Computed values

## CoF6Pt in P-31c
HSE06 results
remark: doubtful
harmonic mean of the directional hole effective masses: 6.839 m_0

## SrMg3PbN4 in Cm
PBEsol results
remark: doubtful
harmonic mean of the directional hole effective masses: 1.092 m_0

## Mo2O8PbTl2 in R-3m
AM05 results
remark: doubtful
harmonic mean of the directional hole effective masses: 1.270 m_0

## Bi2O9Si3 in P63/m
r²SCAN results
harmonic mean of the directional hole effective masses: 1.966 m_0

## Bi3SbTe6 in R-3m, ordering with R-3m symmetry, 17% of pairs unlike
r²SCAN+rVV10 results
harmonic mean of the directional hole effective masses: 0.210 m_0
total energy with respect to the R3m-ordered phase: -0.042 meV per atom

## Cs3HO4S in P-43m, uniaxially strained by +1% along [111]
TASK results
harmonic mean of the directional hole effective masses: 0.709 m_0

## CuPt-ordered GaP0.5As0.5, external pressure of 1.5 GPa
PBEsol+SOC results
harmonic mean of the directional hole effective masses: 0.145 m_0

## HgCoC4N4Se4 in I-4, -0.8% biaxial strain in the (001) plane
HSE06 results
harmonic mean of the directional hole effective masses: 3.284 m_0
largest local spin magnetic moment μ_spin: 2.601 Bohr magnetons
elastic strain energy: 0.165 meV per atom
mean in-plane stress σ_∥ (positive = tensile): -0.137 GPa